Computed values

| Compound | Symmetry | Method | Width of the photon-energy range with hyperbolic dispersion [eV] | Average interband contribution to Im(ε) in the 800–2500 nm range |
|---|---|---|---|---|
| triclinic ruthenium aluminum silicide (RuAlSi) | P-1, triclinic | r²SCAN | 0.00 | 5.9 |
| CuAg2In2 | C2/c | r²SCAN | 0.00 | 65 |
| monoclinic AgSeS | P2/m, monoclinic | r²SCAN | 0.00 | 6.1 |
| Ni2RhZn3 | Cmmm | r²SCAN | 0.00 | 32 |
| tetragonal indium gallium selenide (In₂GaSe₄) | I-42m, tetragonal | r²SCAN+rVV10 | 0.14 | 0.98 |
| tetragonal gallium thorium selenide (GaTh₅Se₄) | I4/m, tetragonal | r²SCAN+rVV10 | 0.00 | 31 |
| orthorhombic Ba-Cu-Ga compound BaCu₅Ga₇ | Imm2, orthorhombic | r²SCAN | 0.00 | 57 |
| ScAg3Al2 | P63/mmc | r²SCAN | 0.00 | 47 |
| ScMg2Cu | I4/mmm | r²SCAN | 0.00 | 31 |
| orthorhombic Ti-Nb compound TiNb₅ | Cmmm, orthorhombic | r²SCAN | 0.00 | 38 |
| rhombohedral Sr-La-Ir compound Sr₂LaIr₉ | R-3m, rhombohedral | r²SCAN | 0.00 | 60 |
| tetragonal La-Mg-Cu compound La₃MgCu₂ | P4/mmm, tetragonal | r²SCAN | 0.00 | 32 |
| tetragonal Sc-Pd-In compound Sc₃Pd₂In | P4/mmm, tetragonal | r²SCAN | 0.00 | 21 |
| MgAu7Ga2Bi2 | C2/m | r²SCAN | 0.00 | 67 |
| orthorhombic strontium bismuth oxide (Sr₃Bi₂O) | Cmcm, orthorhombic | r²SCAN+rVV10 | 2.11 | 1.4 |
| monoclinic Y₆Bi₂SbTe₃ | C2/m, monoclinic | r²SCAN+rVV10 | 0.00 | 1.8 |